Computed values

Calculations on In3GaP3As (Amm2) with r²SCANh yield a calculated energy gap of 1.3 eV.

Calculations on MgCd3S3Se (P3m1) (+2.4% biaxial strain in the (0001) plane) with WC yield an E_strain of 7.762 meV per atom and an average in-plane normal stress (+ tensile, − compressive) of 1.995 GPa.

With optB86b-vdW, we obtain for rock-salt burnt lime ([110]–[001] shear strain: +1.5%) a calculated energy gap of 3.6 eV. When unstrained CaO (Fm-3m) is measured, the band gap is 6.9 eV (direct, from optical data).

With PET-OMat-S (machine-learned potential), we obtain for Ba4PI2Br3 (Cm) (remark: doubtful: the cell and its end members may not have kept one structure) an enthalpy of mixing ΔH_mix from the C2/m end members Ba4PI5 and Ba4PBr5 of 7.611 meV per atom.

With MACE-MPA-0 (machine-learned potential), we obtain for RhCu3Al4 (P4/mmm) a stiffness matrix element C44 of 81.14 GPa, a Poisson's ratio νH in the Hill approximation of 0.358, an aggregate compressional wave velocity VP of 5.525 km s⁻¹, a polycrystalline transverse sound velocity of 2.600 km s⁻¹ and a Debye temperature derived from elastic moduli of 368.5 K.

Calculations on Sr2Hg2PAs (P-6m2) with PET-OMat-S (machine-learned potential) yield a mean atomic volume of 27 Å3/atom.

Calculations on Ta3VCr8 (P-4m2) with r²SCAN-L yield a N(E) within ~0.4 eV of EF of 1.100 states/eV per atom.

Calculations on Mg2Cd2Zn2Se5S (C2) with PBEsol yield a mean atomic volume of 25 Å3/atom.